{"formula": "rhombohedral Y₂InS", "sg": "R3̄m, rhombohedral", "xc": "r2SCAN+rVV10", "absorption of a small sphere in water (400 to 700 nm) [μm²/μm³]": 25, "absorption of a small sphere in water (700 to 1350 nm) [μm²/μm³]": 5.9}
{"formula": "tetragonal BaMg₂Si₂", "sg": "I4/mmm, tetragonal", "xc": "r²SCAN", "permittivity at 633 nm (ε1)": 16, "permittivity at 633 nm (ε2)": 17}
{"formula": "orthorhombic PtCu₈Au₂", "sg": "Immm, orthorhombic", "xc": "r²SCAN", "nearest neighbours (Cu–Cu) [Å]": 2.51, "nearest neighbours (Cu–Au) [Å]": 2.56, "nearest neighbours (Pt–Cu) [Å]": 2.56}
{"formula": "tetragonal RaFeCl₄", "sg": "I4₁22, tetragonal", "xc": "r2SCAN+U+rVV10", "energy of formation [eV per atom]": -2.0}
{"formula": "hexagonal Mg₄RuPtSi₂", "sg": "P6̄m2, hexagonal", "xc": "r²SCAN", "mean interband ε2 from 800 to 2500 nm": 16}
{"formula": "tetragonal Pu₂Pd₂In", "sg": "P4/mbm, tetragonal", "xc": "r²SCAN", "electrons per atom (filled shells, Pu 6d)": 2.2, "band centre from the Fermi level (filled shells, Pu 6d) [eV]": -2.66, "electrons per atom (filled shells, Pu 5f)": 5.4, "band centre from the Fermi level (filled shells, Pu 5f) [eV]": -1.03, "electrons per atom (filled shells, Pd 4d)": 9.2, "band centre from the Fermi level (filled shells, Pd 4d) [eV]": -3.56}
{"formula": "monoclinic CsTl₃Cl₆", "sg": "P2₁/c, monoclinic", "xc": "r2SCAN+rVV10", "mean Bader basin volume (Cs) [Å³]": 38.5, "mean Bader basin volume (Tl) [Å³]": 27.3, "mean Bader basin volume (Cl) [Å³]": 32.3}
{"formula": "triclinic C₁₄H₁₄Cl₂N₂OZn", "sg": "P1̄, triclinic", "xc": "r2SCAN+rVV10", "field gradient Vzz (Zn) [×10²¹ V/m²]": 4.46, "field gradient's asymmetry (Zn)": 0.89, "quadrupole coupling size (Zn) [MHz]": 13.1, "highest NQR line (Zn) [MHz]": 3.54, "field gradient Vzz (O) [×10²¹ V/m²]": 16.4, "field gradient's asymmetry (O)": 0.60}